Simulation summary

| Crystal | Space group | Case | Functional | Substitutional energy [eV] |
|---|---|---|---|---|
| Sr3Zn2Sn4 | C2/m | Sb substituting for Sn (3-fold site), 1 in 12 | HSE06 | -0.23 |
| Ni2Ir3La | No. 191 | iron incorporated on the nickel sublattice (Fe_{Ni}), 1/12 substitution | r²SCAN+rVV10 | 0.29 |